First-principles data

formula, symmetry, theory, result
BaHfCuAs3, Cmcm, r2SCAN, size of the Hf NMR quadrupolar coupling CQ 1122 MHz; highest pure quadrupole resonance frequency of hafnium 232 MHz; principal component of the electric field gradient at the copper site 3.95 ×10²¹ V/m²; ηQ(Cu) 0.37; size of the Cu NMR quadrupolar coupling CQ 21.0 MHz; highest pure quadrupole resonance frequency of copper 10.8 MHz
NiMnF6, R-3, r2SCAN+U, size of the Mn NMR quadrupolar coupling CQ 2.84 MHz; highest pure quadrupole resonance frequency of manganese 0.853 MHz; principal component of the electric field gradient at the fluorine site 16.3 ×10²¹ V/m²; ηQ(F) 0.22
CaNiAu, Imma, r2SCAN, size of the Ni NMR quadrupolar coupling CQ 9.39 MHz; highest pure quadrupole resonance frequency of nickel 5.27 MHz
TaMoSe4, P-6m2, r2SCAN+rVV10, size of the Mo NMR quadrupolar coupling CQ 4.30 MHz; highest pure quadrupole resonance frequency of molybdenum 1.29 MHz
RbMgSnTe3, P2_1/m, r2SCAN+rVV10, size of the Mg NMR quadrupolar coupling CQ 1.70 MHz; highest pure quadrupole resonance frequency of magnesium 0.453 MHz; principal component of the electric field gradient at the tin site 1.28 ×10²¹ V/m²; ηQ(Sn) 0.19
LiCo(SO4)F, P-1, r2SCAN+U, size of the S NMR quadrupolar coupling CQ 1.78 MHz; highest pure quadrupole resonance frequency of sulfur 0.893 MHz; principal component of the electric field gradient at the fluorine site 7.30 ×10²¹ V/m²; ηQ(F) 0.71
Na3BaSr2As2P, Amm2, r2SCAN+rVV10, size of the Sr NMR quadrupolar coupling CQ 38.6 MHz; highest pure quadrupole resonance frequency of strontium 6.43 MHz; principal component of the electric field gradient at the arsenic site 2.38 ×10²¹ V/m²; ηQ(As) 0.93; size of the As NMR quadrupolar coupling CQ 17.9 MHz; highest pure quadrupole resonance frequency of arsenic 10.2 MHz
Rb2BaPa2S7, I4/mmm, r2SCAN+rVV10, size of the Ba NMR quadrupolar coupling CQ 1.32 MHz; highest pure quadrupole resonance frequency of barium 0.659 MHz; principal component of the electric field gradient at the protactinium site -9.02 ×10²¹ V/m²; ηQ(Pa) 0.00
Sc3AlN2, P6_3/mmc, r2SCAN, size of the N NMR quadrupolar coupling CQ 0.209 MHz; highest pure quadrupole resonance frequency of nitrogen 0.157 MHz
Tl2Y2TiS6, C2/m, r2SCAN+rVV10, size of the Ti NMR quadrupolar coupling CQ 4.22 MHz; highest pure quadrupole resonance frequency of titanium 0.882 MHz
BaZn3Sb3, R-3, r2SCAN+rVV10, size of the Zn NMR quadrupolar coupling CQ 2.79 MHz; highest pure quadrupole resonance frequency of zinc 0.780 MHz; principal component of the electric field gradient at the antimony site -12.3 ×10²¹ V/m²; ηQ(Sb) 0.70; size of the Sb NMR quadrupolar coupling CQ 162 MHz; highest pure quadrupole resonance frequency of antimony 45.0 MHz
Ti5Ta2Nb, Fmm2, r2SCAN, size of the Nb NMR quadrupolar coupling CQ 40.1 MHz; highest pure quadrupole resonance frequency of niobium 6.16 MHz